## HfRu3C (Pm-3m), neutral Ru vacancy, 40-atom cell
r²SCAN results
mean outward shift of the defect site's first shell of neighbours: -0.210 Å
largest shift of a host atom: 0.210 Å

## CaCu2P2 (P4/nmm, No. 129), neutral Cu vacancy (VCu) (4-fold site), 30 atoms per supercell
r²SCAN results
mean outward shift of the defect site's first shell of neighbours: 0.026 Å
largest shift of a host atom: 0.122 Å

## BaSrHgSn (F-43m, No. 216), neutral Ba antisite on the Hg site (BaHg), 32 atoms per supercell
r²SCAN results
mean outward shift of the defect site's first shell of neighbours: 0.226 Å
largest shift of a host atom: 0.250 Å

## Ta3CrSe8 (P-6m2, No. 187), neutral Se vacancy (VSe) (site 4 of 4), 36 atoms per supercell
rVV10 results
remark: not the ground state
mean outward shift of the defect site's first shell of neighbours: 0.449 Å
largest shift of a host atom: 1.645 Å

## Mg3CdZn2S6 (Cm, No. 8), neutral Mg vacancy (VMg) (site 2 of 3), 36 atoms per supercell
r²SCAN results
mean outward shift of the defect site's first shell of neighbours: -0.021 Å
largest shift of a host atom: 0.114 Å

## Bi3SbS2Te4 (P1, No. 1), neutral Bi vacancy (VBi) (next to 4 S and 2 Te), 30 atoms per supercell
r2SCAN+D3(BJ) results
mean outward shift of the defect site's first shell of neighbours: 0.173 Å
largest shift of a host atom: 0.638 Å

## Ba2HgAsSb (P-1, No. 2), neutral Ba vacancy (VBa) (3-fold site), 30 atoms per supercell
r²SCAN results
mean outward shift of the defect site's first shell of neighbours: 0.027 Å
largest shift of a host atom: 0.193 Å

## SrCaZn2Si2 (P-3m1), neutral Zn-on-Si antisite, 24-atom cell
r²SCAN results
mean outward shift of the defect site's first shell of neighbours: 0.024 Å
largest shift of a host atom: 0.062 Å

## La2PdCu3Ge4 (P-4m2, No. 115), neutral Ge vacancy (VGe) (site 2 of 3), 30 atoms per supercell
r²SCAN results
mean outward shift of the defect site's first shell of neighbours: 0.063 Å
largest shift of a host atom: 0.077 Å

## RbCuCl3 (I4/mmm), neutral Cl-on-Cu antisite (4-fold site), 30-atom cell
r²SCAN results
mean outward shift of the defect site's first shell of neighbours: 0.231 Å
largest shift of a host atom: 0.628 Å

## Y2Co4Si3P (P4mm, No. 99), neutral Si vacancy (VSi) (site 3 of 3), 40 atoms per supercell
GGA-PBEsol results
mean outward shift of the defect site's first shell of neighbours: -0.032 Å
largest shift of a host atom: 0.074 Å

## Nb3Ru7Ir2 (P-4m2), neutral Nb vacancy (next to 4 Ir and 8 Ru), 48-atom cell
r²SCAN results
mean outward shift of the defect site's first shell of neighbours: -0.087 Å
largest shift of a host atom: 0.105 Å

## ordered AlP0.5As0.5 (P3m1, No. 156), neutral P vacancy (VP) (site 2 of 4), 64 atoms per supercell
r²SCAN results
mean outward shift of the defect site's first shell of neighbours: -0.139 Å
largest shift of a host atom: 0.383 Å

## ThIr2Ge2 (P4/nmm), neutral Ir vacancy (5-fold site), 40-atom cell
r²SCAN results
mean outward shift of the defect site's first shell of neighbours: -0.077 Å
largest shift of a host atom: 0.155 Å

## Ba3Cu2Si4 (C2/m, No. 12), neutral Si vacancy (VSi) (next to 2 Cu and 1 Si), 27 atoms per supercell
r²SCAN results
mean outward shift of the defect site's first shell of neighbours: 0.331 Å
largest shift of a host atom: 0.419 Å

## Ti3WMo2B4 (Amm2, No. 38), neutral Mo antisite on the Ti site (MoTi) (10-fold site), 30 atoms per supercell
r²SCAN results
mean outward shift of the defect site's first shell of neighbours: 0.001 Å
largest shift of a host atom: 0.025 Å

## Rh5Sn7 (I4mm), neutral Sn-on-Rh antisite (10-fold site), 36-atom cell
r²SCAN results
mean outward shift of the defect site's first shell of neighbours: 0.115 Å
largest shift of a host atom: 0.322 Å

## Mg3ZrAu2 (Pmc21, No. 26), neutral Au antisite on the Mg site (AuMg) (next to 5 Au, 4 Mg and 4 Zr), 24 atoms per supercell
GGA-PBEsol results
mean outward shift of the defect site's first shell of neighbours: -0.015 Å
largest shift of a host atom: 0.169 Å

## Ca2Pd3Zn (R-3m, No. 166), neutral Pd antisite on the Zn site (PdZn), 24 atoms per supercell
r²SCAN results
mean outward shift of the defect site's first shell of neighbours: 0.075 Å
largest shift of a host atom: 0.099 Å

## Y3Au2Ga (P4/mmm), neutral Ga-on-Au antisite, 24-atom cell
r²SCAN results
mean outward shift of the defect site's first shell of neighbours: 0.003 Å
largest shift of a host atom: 0.175 Å

## ScZnVO4 (Imma, No. 74), neutral vanadium vacancy (Vac_V), 28 atoms per supercell
r²SCAN results
mean outward shift of the defect site's first shell of neighbours: 0.222 Å
largest shift of a host atom: 0.347 Å

## Mg2Rh3Si (Cmmm, No. 65), neutral Mg vacancy (VMg) (next to 4 Mg, 8 Rh and 2 Si), 36 atoms per supercell
r²SCAN results
mean outward shift of the defect site's first shell of neighbours: -0.026 Å
largest shift of a host atom: 0.067 Å

## ordered AlAs0.25Sb0.75 (P3m1, No. 156), neutral Al antisite on the As site (AlAs), 72 atoms per supercell
r²SCAN results
mean outward shift of the defect site's first shell of neighbours: 0.068 Å
largest shift of a host atom: 0.091 Å

## LiYPo2 (R-3m, No. 166), neutral Li vacancy (VLi), 28 atoms per supercell
r²SCAN results
mean outward shift of the defect site's first shell of neighbours: -0.008 Å
largest shift of a host atom: 0.063 Å

## Mg3CdSn2O8 (C2/m, No. 12), neutral Mg vacancy (VMg) (4-fold site), 28 atoms per supercell
r²SCAN results
mean outward shift of the defect site's first shell of neighbours: 0.121 Å
largest shift of a host atom: 0.157 Å

## NaBiHf2O6 (C2/m, No. 12), neutral Na antisite on the Hf site (NaHf), 30 atoms per supercell
r²SCAN results
mean outward shift of the defect site's first shell of neighbours: 0.242 Å
largest shift of a host atom: 1.661 Å

## Pt7Ag5 (P2/m, No. 10), neutral Pt vacancy (VPt) (next to 7 Ag and 5 Pt), 24 atoms per supercell
r²SCAN results
mean outward shift of the defect site's first shell of neighbours: -0.037 Å
largest shift of a host atom: 0.127 Å

## Ca4Mg3H14 (P31m, No. 157), neutral Mg vacancy (VMg), 63 atoms per supercell
r²SCAN results
mean outward shift of the defect site's first shell of neighbours: -0.249 Å
largest shift of a host atom: 1.312 Å

## YZrAs (I4/mmm, No. 139), neutral As antisite on the Y site (AsY), 30 atoms per supercell
r²SCAN results
mean outward shift of the defect site's first shell of neighbours: 0.150 Å
largest shift of a host atom: 0.165 Å

## HfNb2VC4 (I4/mmm, No. 139), neutral Hf vacancy (Vac_Hf), 32 atoms per supercell
r²SCAN results
mean outward shift of the defect site's first shell of neighbours: 0.012 Å
largest shift of a host atom: 0.113 Å

## BaGa2B2O7 (Cmcm), neutral Ga vacancy, 24-atom cell
r²SCAN results
mean outward shift of the defect site's first shell of neighbours: 0.114 Å
largest shift of a host atom: 0.158 Å

## Hf2Co3Si4 (P21/c, No. 14), neutral Hf vacancy (VHf), 36 atoms per supercell
GGA-PBEsol results
mean outward shift of the defect site's first shell of neighbours: -0.020 Å
largest shift of a host atom: 0.231 Å